scandium monoxide [No. 225] by PBEsol with the coupling to phonons → linear specific heat coefficient 4.17 mJ/(mol K²)
TiNb2 [P-3m1] by PBEsol with the coupling to phonons → linear specific heat coefficient 23.22 mJ/(mol K²)